Crystal, Space group, Functional, Median energy of the optical transitions [eV]
Zn5HgSe6, P1, PBEsol, 3.845